Computed values

crystal	space group	functional	absorption of a small sphere in water (400 to 700 nm) [μm²/μm³]	absorption of a small sphere in water (700 to 1350 nm) [μm²/μm³]
orthorhombic NiSnSe4	Imma	r2SCAN meta-GGA	14	5.1
orthorhombic Y3Ir2Ge3	Cmcm	r2SCAN meta-GGA	14	6.6